First-principles data

Task: estimate the TASK result for GaVO4 in Cmcm (ε_[100] = +0.75%, uniaxial).
Answer: computed band gap 3.94 eV

Q: What does DFT (PBE) give for Pd14Ni6Sb7 in R-3?
A: The formation energy is -0.28 eV per atom.

Task: estimate the DFT (PBEsol) result for Ag4SiGeS6 in P1 (+1% uniaxial strain along [100]).
Answer: volume 21.0 Å³ per atom

Q: What does PET-MAD-S 1.6 (machine-learned potential) give for Pb3ZrTi2O9 in Pm (ε_[001] = +1.6%, uniaxial)?
A: The energy relative to the unstrained cell is 1.425 meV/atom and the uniaxial stress, positive in tension is 1.959 GPa.

Task: estimate the DFT (PBEsol) result for AgAlS2 in R3m.
Answer: formation energy -0.72 eV per atom

Task: estimate the DFT-LDA result for Kr in Fm-3m.
Answer: bulk modulus 7 GPa
Experimentally, Kr (solid, Fm-3m) has a bulk modulus of 3.44 GPa.

Task: estimate the AM05 result for Mo2S2SeTe in P21/m.
Answer: density of states within about 0.4 eV of the Fermi level 0.316 states/eV per atom

Q: What does r2SCAN meta-GGA give for Ni3Cu3Ga2 in Pmmm?
A: The volume is 11.5 Å³ per atom.

Q: What does r2SCAN meta-GGA give for KSrSb in P6_3/mmc?
A: The hole mass (harmonic mean over directions) is 0.193 m_e, the shear modulus (Hill average) is 17.75 GPa, the Young's modulus (Hill average) is 43.69 GPa, the elastic constant C11 is 52.50 GPa and the elastic constant C12 is 23.11 GPa.

Q: What does DFT (PBEsol) give for YWAs3 in P21/m (-1.5% biaxial strain in the (001) plane, other dimensions held)?
A: The reflectance at 589 nm is 40.93 %, the refractive index at 589 nm is 2.652, the extinction coefficient at 589 nm is 2.150, the refractive index at 193 nm is 1.625 and the extinction coefficient at 193 nm is 1.707.

Q: What does DFT (PBEsol) give for Cs2NiRhS4 in P2/c (-3% uniaxial strain along [010], other dimensions held)?
A: The net magnetic moment is 0.12 μB per atom.

Q: What does DFT-LDA give for Pd2NiPtGe2 in P-4m2 (remark: doubtful: it includes the strain energy of another functional's geometry)?
A: The formation energy is -0.47 eV per atom.

Task: estimate the r2SCAN+rVV10 result for LiVPtZn in F-43m.
Answer: formation energy -0.41 eV per atom

Q: What does DFT (PBEsol) give for Sc2AlCo3 in R-3m?
A: The bulk modulus is 150 GPa.

Task: estimate the HSE06+BSE result for GeHfO3 in Pm-3m (under 6 GPa).
Answer: refractive index at 589 nm with excitons 2.981

Task: estimate the HSE06+D3 result for Mo3Se4Te2 in P3m1 (at 1 GPa).
Answer: computed smallest direct gap 1.176 eV